Calculated properties

formula  space group  functional  remark  energy of mixing from Pb2TeBr2 and Pb2TeCl2 in the R-3m structure [meV/atom]
Pb2TeBrCl  C2/m  rSCAN  doubtful: it includes the strain energy of another functional's geometry  0.857
Pb4Te2Br3Cl  Cm  DFT-HSE06  doubtful: it includes the strain energy of another functional's geometry  0.116